DFT results

At the r²SCAN level, Zr8Sn2Sb (C2/m) shows a field gradient Vzz (Sn) of 6.82 ×10²¹ V/m², a field gradient's asymmetry (Sn) of 0.03, a field gradient Vzz (Sb) of -5.26 ×10²¹ V/m², a field gradient's asymmetry (Sb) of 0.72, a quadrupole coupling size (Sb) of 69.0 MHz and a highest NQR line (Sb) of 19.1 MHz. According to r2SCAN+U, Cu3Co3Te2O12 (I213) has a formation energy of -1.13 eV/atom. According to r²SCAN, La2Rh2PtSi3 (Amm2) has an elastic constant (C11) of 225 GPa, an elastic constant (C12) of 97.9 GPa, an elastic constant (C13) of 104 GPa, an elastic constant (C22) of 206 GPa, an elastic constant (C23) of 89.2 GPa and an elastic constant (C33) of 213 GPa. According to r2SCAN+rVV10, Rb3TaS4 (Pnma) has a cohesive energy with spin-orbit coupling of 4.32 eV/atom.